{"formula": "C (carbon)", "sg": "Fd3̄m, #227", "case": "substitutional Li atom, charge -2, spin 1/2, about C3v symmetry, nucleus: C with 4 C at 1.53 to 1.55 Å, 2.4 Å from the atom with the most spin, mean of 3 alike", "xc": "HSE06", "¹³C hyperfine tensor eigenvalue with the smallest absolute value [MHz]": 23.6, "principal ¹³C hyperfine coupling constant of intermediate magnitude [MHz]": 23.9, "principal ¹³C hyperfine coupling constant of largest magnitude [MHz]": 36.3, "core-polarization contribution to the ¹³C isotropic hyperfine coupling constant [MHz]": -3.99}
{"formula": "3C-silicon carbide", "case": "Fe substitutional on Si, 3C polytype, charge +2, spin 1, about Td symmetry, nucleus: C with 4 Si at 1.87 to 1.90 Å, 3.62 Å from the atom with the most spin, mean of 12 alike", "xc": "HSE06", "remark": "may be spin-contaminated", "¹³C hyperfine tensor eigenvalue with the smallest absolute value [MHz]": 0.00, "principal ¹³C hyperfine coupling constant of intermediate magnitude [MHz]": -0.25, "principal ¹³C hyperfine coupling constant of largest magnitude [MHz]": 1.72, "core-polarization contribution to the ¹³C isotropic hyperfine coupling constant [MHz]": 0.12}